With HSE06 hybrid DFT, we obtain for chlorine trifluoride (ClF3) (No. 62) a calculated band gap of 4.93 eV.
With r2SCAN+rVV10, we obtain for zirconyl oxalate (ZrO(C2O4)) (No. 2) a magnetic moment of 0.00 μB/atom.
With r2SCAN meta-GGA, we obtain for BHf2 (No. 194) a formation energy of -0.51 eV/atom.
With r2SCAN meta-GGA, we obtain for N4Si2V (No. 194) a bulk modulus of 104 GPa.
Calculations on BaSiBi (P1) with r2SCAN meta-GGA yield a volume of 37.0 Å³/atom.
Calculations on Ge2Mn2Y (No. 139) with r2SCAN meta-GGA yield a calculated band gap of 0.00 eV.
Calculations on B2CoFeNi2 (No. 111) (double counting: fixed, bands: r2scan, kelvin: 600) with r2SCAN+DMFT at 600 K with a fixed double counting yield a magnetic ions' share of the states at the poorer edge of the gap by DMFT, taken as 0 if there is no gap or a wide band sets it of 0.00 %.
Calculations on O8Rh4Tc (No. 166) (u: 2.0, j: 0.58, double counting: following, bands: r2scan, kelvin: 600) with r2SCAN+DMFT at 600 K with U = 2 eV and J = 0.58 eV, paramagnetic yield a paramagnet's largest lasting local moment along one axis by DMFT of 2.51 μB and a largest instantaneous local moment along one axis by DMFT of 2.76 μB.
With r2SCAN meta-GGA, we obtain for InNi6Pd8 (No. 69) (remark: the magnetic order is undecided) a largest atomic moment of 0.88 μB, a magnetisation of 0.34 T, a size of the spin polarisation at Fermi level of 43 % and a lead of parallel spins over the best other order of 3 meV per magnetic atom.
Calculations on Co2FeZn (No. 225) with GGA-PBEsol yield a magnetic moment of 1.19 μB/atom.
Calculations on AuBi4NiSn2 (No. 41) with r2SCAN+rVV10 yield a formation energy of 0.05 eV/atom.
With DD-r2SCANH with spin-orbit coupling, we obtain for chalcopyrite CGSe a calculated band gap of 1.27 eV. When it is measured, the band gap is 1.71 eV (chalcopyrite).
Calculations on Au3Mn2Si (No. 11) with r2SCAN meta-GGA yield a density of 11.54 g/cm³, an energy above competing phases of 47 meV/atom, a cohesive energy of 3.80 eV/atom and a states at Fermi level of 0.24 per eV per atom.
Calculations on the (211) surface of FeNi2Pt2 (P4/m) with r2SCAN meta-GGA yield a work function of 5.06 eV.
With r2SCAN+rVV10, we obtain for Mg2VSe4F (C2/m) a formation energy of -1.38 eV/atom.
Calculations on Nb4Ni4P4Ta (321) (No. 87) (non-spin-polarized) with r2SCAN meta-GGA yield a surface energy of 2.25 J/m2.
With r2SCAN meta-GGA, we obtain for Ag2HfO5Ti (No. 139) a magnetic moment of 0.00 μB/atom.
Calculations on Tl4O(CO3) (P21/m) with r2SCAN meta-GGA yield a calculated band gap of 0.83 eV.
With r2SCAN+rVV10, we obtain for Ag3As5Ru2 (No. 12) a volume of 17.6 Å³/atom.
Calculations on magnesium metasilicate (MgSiO3) (No. 2) with r2SCAN meta-GGA yield a shear modulus of 89 GPa and a Young's modulus of 220 GPa. Experimentally, MgSiO3 (perovskite (GdFeO3 type), Pnma) has a shear modulus of 184.2 GPa (Hill average). Experimentally, MgSiO3 (phase not stated) has a Young's modulus of 90 GPa (ceramic).
With r2SCAN meta-GGA, we obtain for Mn2ZnAs2 (Ibam) a magnetic moment of 0.00 μB/atom.
With r2SCAN meta-GGA, we obtain for Cr2Ga7Ge (No. 166) (remark: the magnetic order is undecided) a largest atomic moment of 0.23 μB, a magnetisation of 0.00 T, a size of the spin polarisation at Fermi level of 0.00 % and a lead of parallel spins over the best other order of -3.3 meV per magnetic atom.
Calculations on ZrVSbO7 (Cc) with r2SCAN+rVV10 yield a density of 5.41 g/cm³, an energy above competing phases of 60 meV/atom and a cohesive energy of 5.85 eV/atom.
With r2SCAN meta-GGA, we obtain for thulium(II) telluride (TmTe) (No. 194) (remark: 4f moments left out) a magnetic moment of 0.00 μB/atom.